amorphous InGaZnO4 cooled from the melt at 270 K/ps, O atom (of a hydroxyl; neighbours Ga at 2.02 Å (which has 5 O), Zn at 2.07 Å (5 O), In at 2.23 Å (5 O); H at 0.974 Å; 0.97 Å from the defect) at interstitial H (charge +1; as a hydroxyl; nearest metals Zn at 2.6 Å, Ga at 2.7 Å, In at 2.7 Å, Zn at 2.7 Å and Zn at 2.8 Å)
functional: LAK with a full core hole on r²SCAN geometries
remark: such values missed their lab check; a learned potential made the glass
O K-edge absorption onset shift relative to the same atom without the defect: 1.94 eV
shift in the center of gravity of the O K-edge absorption relative to the same atom without the defect: 1.26 eV

amorphous In-Ga oxide (In:Ga = 1:1), O atom (of a hydroxyl; neighbours In at 2.13 Å (which has 6 O), In at 2.16 Å (5 O), Ga at 2.28 Å (6 O); H at 0.985 Å; 0.99 Å from the defect) at interstitial H (charge +1; as a hydroxyl; nearest metals In at 2.6 Å, Ga at 2.8 Å, In at 2.8 Å, Ga at 3.0 Å and Ga at 3.0 Å)
functional: r²SCAN with a full core hole
remark: such values missed their lab check; a learned potential made the glass
O K-edge absorption onset shift relative to the same atom without the defect: 1.94 eV
shift in the center of gravity of the O K-edge absorption relative to the same atom without the defect: 0.75 eV